DFT results

Q: What does r2SCAN on r2SCAN+rVV10 geometries give for a C atom (in C11H20O2; bonded to H and 2 C) of reacted 2,2,6,6-tetramethyl-3,5-heptanedione (enol) (turned into C12H23O2 (with CH3 from the slab, on Si)) on non-crystalline SiO$_{2}$ carrying 4.1 Si-CH$_{3}$ terminations per nm² of surface (surface coverage 0.34 nm⁻²) (remark: one small patch, and a learned potential made the glass; other products may be lower)?
A: The C Bader charge (ground state) is -0.02 e, the C Bader charge (core-hole state, incl. hole charge) is -1.23 e and the Bader electron gain ΔN of the adsorbate in response to core ionization (overestimates the transferred charge) is 0.17.